Task: estimate the r2SCAN+rVV10 result for Cs4CuGaSe4 (space group I222).
Answer: E_form -1.15 eV per atom

Q: What does r2SCAN+U give for Mg10Mn2V3O15 (space group Cm)?
A: The E_form is -2.71 eV per atom.

Q: What does r2SCAN+U give for K3Li2Ti2F11 (space group C2/m)?
A: The E_form is -3.42 eV per atom.

Q: What does DFT (r2SCAN) give for Mn6PbSn (space group P-6m2)?
A: The E_form is 0.06 eV per atom.